Calculated properties

According to LDA, rhombohedral Bi1 P1 S1 Te2 in R3m, #160 (remark: without LO-TO splitting) has a top optical phonon of 286 cm⁻¹.